First-principles data

[PBEsol + Landauer transport] W impurity at the hcp Ru (11-23)[1-100] symmetric tilt GB, substituting for Ru, 1.21 solute atoms per nm² (remark: the same calculation in r2SCAN missed its lab check on pure metals' clean boundaries; may not be converged): change in specific resistance relative to the clean grain boundary = -0.003 fΩ m², resistance-area product = 0.645 fΩ m², mean reflection coefficient for electrons = 52.7 %, area-normalised Landauer conductance, G/A = 0.8176 ×10¹⁵ S/m²
[PBEsol + Landauer transport] Cl at the Σ5 (310)[001] symmetric tilt grain boundary in bcc Mo, substituting for Mo, 6.37 solute atoms per nm² (remark: the same calculation in r2SCAN missed its lab check on pure metals' clean boundaries; the solute changed the boundary's structure; may not be converged): change in specific resistance relative to the clean grain boundary = 0.736 fΩ m², resistance-area product = 1.37 fΩ m², mean reflection coefficient for electrons = 63.5 %, area-normalised Landauer conductance, G/A = 0.4621 ×10¹⁵ S/m²
[r2SCAN + Landauer transport] Al at the Σ5 (310)[001] symmetric tilt grain boundary in fcc Ir, substituting for Ir, 4.28 solute atoms per nm² (remark: this method missed its lab check on pure metals' clean boundaries; may not be converged): change in specific resistance relative to the clean grain boundary = 0.28 fΩ m², resistance-area product = 1.07 fΩ m², mean reflection coefficient for electrons = 68.6 %, area-normalised Landauer conductance, G/A = 0.6415 ×10¹⁵ S/m²
[LAK + Landauer transport] Cl at the Σ5 (210)[001] symmetric tilt grain boundary in fcc Cu, substituting for Cu, 3.5 solute atoms per nm² (remark: the same calculation in r2SCAN missed its lab check on pure metals' clean boundaries; the solute changed the boundary's structure; may not be converged): change in specific resistance relative to the clean grain boundary = 0.663 fΩ m², resistance-area product = 0.808 fΩ m², mean reflection coefficient for electrons = 48.3 %, area-normalised Landauer conductance, G/A = 0.5972 ×10¹⁵ S/m²